Simulation summary

The (11-20) surface of GaAlBAs3 (space group P3m1) (9.6 Å film) was studied in r2SCAN, where its electron affinity equals 4.3 eV.
A sheet of PbGe3SSe2Te was studied in HSE06@PBE (remark: doubtful), where its electron affinity equals 3.0 eV.
Within PBE+D3, the (10-10) surface of wurtzite ZnS (space group P63mc) (6.6 Å film) is found to have an electron affinity of 3.5 eV. Experimentally, ZnS (zincblende, F-43m) has an electron affinity of 3.9 eV.
A (010)-oriented surface of monoclinic TaBiBa2O6 (6.1 Å film) was studied in PBE, where its electron affinity equals 2.3 eV.